Simulation summary

Fr(O2)4 (Immm) was studied in DFT-r2SCAN, where its calculated band gap equals 0.4 eV.
Within DFT-HSE06, Cl₄H₂Mn (C2/m) is found to have a calculated band gap of 4.7 eV.
Y6GeSb3Se2 (C2/m) was studied in r2SCAN+rVV10, where its calculated band gap equals 0.0 eV.
Ag₄Mg₅Rh (P4/mmm) was studied in DFT-r2SCAN, where its calculated band gap equals 0.0 eV.
Within DFT-HSE06, La3O3(AsO4) (C2/m) is found to have a calculated band gap of 5.3 eV.
Within DFT-HSE06, C₂₀H₂₃N₃O₆S₂ (P1) is found to have a calculated band gap of 1.5 eV.
Pr3NbO4Cl6 (P63/m) was studied in DFT-r2SCAN (remark: 4f levels left out), where its calculated band gap equals 3.6 eV.
BrF₆HgP (P1) was studied in DFT-HSE06, where its calculated band gap equals 3.2 eV.
Within DFT-HSE06, CuPtPS2 (Cmc21) is found to have a calculated band gap of 0.7 eV.
CeMnNaS₃ (Pnma) was studied in DFT-r2SCAN, where its calculated band gap equals 0.9 eV.
Cs₂F₆V (Immm) was studied in r2SCAN+U, where its calculated band gap equals 1.4 eV.
Within DFT-r2SCAN, MnPt2Cu (P4/mmm) is found to have a calculated band gap of 0.0 eV.